Simulation summary

| Formula | System | Theory | Minimum interatomic distance between O of the adsorbed molecule and H of the inhibitor layer [Å] | Height of the precursor Mo atom above the topmost heavy atom of the undisturbed layer [Å] | Total Bader charge of the adsorbed molecule [e] |
|---|---|---|---|---|---|
| pristine W(110) | Mo(CO)6 adsorbed on a full inhibitor layer of acetic acid (bound by AcOH → C2H3O2* + ½ H2; 7.4 per nm²), supercell area of 1.48 nm² | r2SCAN+rVV10 | 2.58 | 4.4 | -0.07 |